NbAg3S4 (space group I-43m) | r2SCAN+rVV10 | me*: 0.51 m_0
Al3Ga2InP6 (space group P3m1) | GAM | me*: 0.23 m_0
ZnSb2S (space group R3m) | rVV10 (remark: doubtful: the gap is so narrow that the bands may be inverted) | me*: 0.05 m_0
ordered Hg0.4Zn0.6S (space group R3m) | LDA | me*: 0.08 m_0
antiperovskite K3OBr | PBEsol | me*: 0.34 m_0
Y4Te3Se2S2 (space group C2) | TM | me*: 0.46 m_0
PbTlTeBr (space group R3m) | PBEsol | me*: 0.18 m_0
Sc5Ga3N8 (space group P4mm) | SG4 (remark: doubtful: the gap is so narrow that the bands may be inverted) | me*: 0.23 m_0
AlIn6As7 (space group R3m) | r2SCAN | me*: 0.02 m_0
LuGeNO2 (space group Imma) | mBJ | me*: 0.72 m_0
BiPtLaO6 (space group P312) | r2SCAN+rVV10 | me*: 0.92 m_0
Al2S2Te (space group I41md) | r2SCAN | me*: 0.52 m_0
B5PAsSb3 (space group R3m) | SCAN+rVV10 | me*: 0.31 m_0
Zn4CaS5 (space group I-4m2) | TASK | me*: 0.30 m_0
Cd2Pb2SeTe3 (space group R3m) | PBEsol | me*: 0.56 m_0
PtPdRb4Se4 (space group C2/m) | WC | me*: 0.63 m_0